| crystal | space group | case | functional | remark | result |
|---|---|---|---|---|---|
| trinickel silicide | No. 221 | vacancy-mediated Cu diffusion, substitutional on the Ni site, paired with V_Ni | optB86b-vdW on r2SCAN geometries | not checked against measurements; an upper bound; activation energies built on it missed their lab check | activation energy for migration in three dimensions 0.98 eV; highest saddle-point energy for solute jumps, relative to the most stable solute–vacancy pair 0.71 eV |
| α-quartz SiO₂(101̄0) surface with 7.6 vicinal Si-OH groups per nm² | - | etch step (*O)2Si(OH)2 + H2O(g) → (*O)Si(OH)3 + *OH (H2O breaking the Si-O back bond; once the site has reacted with 1 H2O), 1.31 nm² surface cell | transition-state theory on RPBE//r2SCAN+rVV10 | r2SCAN+rVV10 missed its lab check on barriers; a higher saddle may lie on the way | log10 of the reaction rate per free site in s⁻¹ from the gas phase at 1 Torr and 25 °C -25.8; log10 of the reaction rate per free site in s⁻¹ from the gas phase at 1 Torr and 250 °C -14.0; log10 of the reaction rate per free site in s⁻¹ from the gas phase at 1 Torr and 600 °C -7.7; common logarithm of the rate coefficient in s⁻¹ for crossing the barrier from the adsorbed state at 25 °C -19.2; common logarithm of the rate coefficient in s⁻¹ for crossing the barrier from the adsorbed state at 250 °C -5.8 |
| amine-functionalized monoclinic HfO₂(001) (3.8 bridging NH₂ per nm², 3.8 bridging OH per nm²) | - | band of the rock of CH3 bonded to Si (the highest in wavenumber of 3 such; 3 modes per cell) at the reacting site after the step N-H* + SiMe3(NMe2) → N-SiMe3* + HNMe2, cell area 1.1 nm² | r2SCAN+rVV10 | the product may have lower forms | participation of the named motion in the band 56 % |
| ZnO | P63mc | interstitial Na at the threading edge (a-type) dislocation, Burgers vector 1/3⟨11-20⟩, line along [0001], glide plane (1-100), core structure: 8 ring, one defect per 10.4 Å of line | dielectric-dependent r2SCAN hybrid on r2SCAN geometries | the same calculation in r2SCAN missed its lab check in Si; the core shifts or is rebuilt, so it depends on the defects' spacing | defect–dislocation interaction energy at defect charge q = +1, with attraction counted as positive 1.91 eV |
| diamond cubic elemental silicon | No. 227 | interstitial F atom (Fᵢ), charge state -1 | HSE06 (partly with r2SCAN force constants) + T-matrix | not checked against measurements | lowest resonant phonon-scattering frequency, sharp or broad, from the scattering phase shifts 2.9 THz |
| Si–H oxidation in Si(GeH₃)(SiH₃)₂–H (SiGe cluster model) by H₂O₂(aq) | - | 3 additional explicit water molecules, 1 M etchant, single-step oxidation, alternative to the lowest pathway found | LC-ωPBE-D3(BJ)/SMD//B3LYP-D4 | this method missed its lab check | Gibbs free energy barrier at 25 °C (largest rise from the reactants or any preceding minimum) 204.3 kJ mol⁻¹ |
| alpha-gallium mononitride | - | Be atom occupying a Ga lattice site next to a Fe atom occupying a Ga lattice site (BeGa–FeGa), charge 0, spin 3, about C1 symmetry, nucleus: N with 3 Ga at 1.94 Å, 3.83 Å from the atom with the most spin | r2SCAN on HSE06 geometries | a state with opposed spins is lower; not HSE06's ground state; in a test radical the isotropic part was over 25% off the all-electron value | ¹⁴N isotropic hyperfine coupling constant 8.69 MHz; ¹⁴N anisotropic hyperfine constant b (A∥ = a + 2b) 5.81 MHz |
| 3C-carborundum | - | Fe atom occupying a Si lattice site (FeSi), spin-polarized, total moment 2 μB at charge state +2 and 1 μB at charge state +1 | HSE06 | the spin is unsure | ε(2+/+) − E_v 0.14 eV; E_c − ε(2+/+) 2.09 eV |
| hydroxylated β-Ga2O3(010), with 5.8 terminal OH and 5.8 bridging OH per nm² | - | reacted HCOOH (split into CHO2 (on Ga) and H (on O)), coverage 0.73 per nm² | r2SCAN on r2SCAN+rVV10 geometries | other products may be lower | ΔE_vac (adsorbate-covered minus adsorbate-free surface) 0.14 eV |
| clean Mo(110) | - | band of the umbrella of CH3 bonded to Mo and Si (mixed with the antisymmetric deformation of CH3 bonded to Mo and Si; 2 modes per cell) at the reacting site before the step F* + SiMe3* → SiMe3F (earlier: SiMe3F dissociates at its bond to F), cell area 1.1 nm² | r2SCAN+rVV10 | - | participation of the named motion in the band 60 % |
| amorphous indium gallium oxide with an atomic In:Ga ratio of 1:5 | - | O atom (bonded to 3 Ga; to 4 Ga without the defect; 3.40 Å from the defect) at interstitial H (charge -1; as a hydroxyl; nearest metals Ga at 2.3 Å, Ga at 2.8 Å, Ga at 2.8 Å, Ga at 2.8 Å and Ga at 3.2 Å) | HSE06 on r2SCAN geometries | such values missed their lab check; a learned potential made the glass; the structure isn't a minimum in HSE06; metals trap two of the electrons, and in HSE06 such forms are almost never as stable as charge +1 | electric quadrupole coupling constant C_Q of the O-17 nucleus 5.37 MHz |
| Ru(0001), with a quarter layer of O in hcp hollows (2×2) | - | C atom (in C8H20N2Si; bonded to 2 H, N and C; C-N 1.47 Å, C-C 1.52 Å; one of 2 alike) of reacted SiH2(NEt2)2 (split into C8H20N2Si (on O and Ru) and 2 × H (on Ru)), coverage 0.57 per nm² | PBEsol ΔSCF on r2SCAN+rVV10 geometries | not checked against measurements; other products may be lower | core-level C 1s binding-energy shift (relative to C bonded to 2 H, N and C in gaseous SiH2(NEt2)2, after adding the adsorbate-free surface's work function) -0.50 eV |